Within DFT-r2SCAN, ZrTiS2 (Pmma) (1 + 1 superlattice) is found to have a density of states within about 0.4 eV of the Fermi level of 0.507 states/eV per atom.

BaSrAu2Si2 (P-6m2) ((2+2) SL) was studied in DFT-HSE06 (remark: doubtful: it includes the strain energy of another functional's geometry), where its energy of formation equals -0.59 eV per atom.

Ru2NiAl (Fm-3m) was studied in SevenNet-0 (machine-learned potential), where its volume equals 13.2 Å³ per atom.

Within DFT (LDA), MnPtNi6 (P4/mmm) (1 + 1 superlattice) is found to have a net moment of 0.61 μB per atom.

Within rSCAN, an ultrathin sheet of ordered Sn0.5Ge0.5Te (bilayer, 180° twist, Sn on top of Ge) is found to have a density of states within about 0.2 eV of the Fermi level of 0.195 states/eV per atom.

Within DFT-PBEsol, TaPt2Ni (I4/mmm) is found to have a density of states within about 0.4 eV of the Fermi level of 0.486 states/eV per atom.

Within DFT-r2SCAN, Mn2FeIr2CoGa2 (P-4m2) is found to have a density of 11.73 g/cm³ and a mean distance from Ga to its 8 nearest neighbours of 2.583 Å.

Within PET-OMat-S (machine-learned potential), ordered MnAl0.5In0.5 (P4/mmm) is found to have an energy of formation of 0.01 eV per atom.

Within DFT-PBEsol, LaWN2 (P4/mmm) is found to have a volume of 14.0 Å³ per atom.

Within DFT-PBEsol, Hf2Pd2Ni2ZnGa (P-4m2) ((1+1) SL) is found to have an energy of formation of -0.59 eV per atom.

Ta3Au (P4/mmm) was studied in RPA@r2SCAN, where its energy of formation equals -0.02 eV per atom.

ordered RuSi0.5Ge0.5 (P-3m1) ((3+3) SL) was studied in DFT-r2SCAN, where its density of states within about 0.4 eV of the Fermi level equals 0.211 states/eV per atom.

Within PET-OMat-S (machine-learned potential), KBaP (F-43m) is found to have a volume of 37.8 Å³ per atom.

LaCeCu2Si2 (P-3m1) ((1+1) SL) was studied in DFT-PBEsol, where its density of states within about 0.4 eV of the Fermi level equals 1.674 states/eV per atom, its spin polarisation near the Fermi level equals 29.29 % and its largest spin moment on one atom equals 0.395 μB.

NiPt2Zn (P4/mmm) was studied in PET-OMat-S (machine-learned potential), where its elastic constant C44 equals 88.60 GPa, its highest zone-centre vibration of the computed cell equals 221.4 cm⁻¹, its Poisson's ratio (Hill average) equals 0.349, its longitudinal speed of sound in a polycrystal equals 4.281 km/s, its transverse speed of sound in a polycrystal equals 2.064 km/s and its elastic Debye temperature equals 287.1 K.

Within DFT-PBEsol, Fe2Co2Ni3Pd3 (Pc) ((2+2) SL) is found to have a mean distance from Ni to its 12 nearest neighbours of 2.561 Å and a mean distance from Pd to its 12 nearest neighbours of 2.593 Å.

Within optB88-vdW, CoAgCu4 (Amm2) (1 + 1 superlattice) is found to have a density of states within about 0.4 eV of the Fermi level of 0.672 states/eV per atom, a spin polarisation near the Fermi level of -49.06 % and a largest spin moment on one atom of 1.357 μB.

Within DFT-HSE06, LaCoInGaBi (Pmm2) ((2+2) SL) is found to have a volume of 24.0 Å³ per atom.

Pb2Mg2Sn2Te3Se3 (Pm) ((1+1) SL) was studied in DFT-PBEsol, where its mean distance from Te to its 6 nearest neighbours equals 3.065 Å and its mean distance from Se to its 6 nearest neighbours equals 3.049 Å.

Mg4Ru2CuAg (P4/mmm) (3 + 3 superlattice) was studied in rMS-RPBEl (remark: doubtful: it includes the strain energy of another functional's geometry), where its energy of formation equals 0.01 eV per atom.

CuNiO2 (P-4m2) ((2+2) SL) was studied in r2SCAN+rVV10, where its density of states within about 0.4 eV of the Fermi level equals 0.541 states/eV per atom.

Within PET-OMat-S (machine-learned potential), Pt5Pb (Cmmm) is found to have an energy of formation of 0.00 eV per atom.

Cs2NiRhS4 (P2/m) ((3+3) SL) was studied in DFT-HSE06, where its density of states within about 0.4 eV of the Fermi level equals 0.215 states/eV per atom, its spin polarisation near the Fermi level equals 93.03 % and its largest spin moment on one atom equals 1.348 μB.

Ni6SiGe (Fm-3m) (1 + 1 superlattice) was studied in SCAN+rVV10 (remark: doubtful: it includes the strain energy of another functional's geometry), where its energy of formation equals -0.39 eV per atom.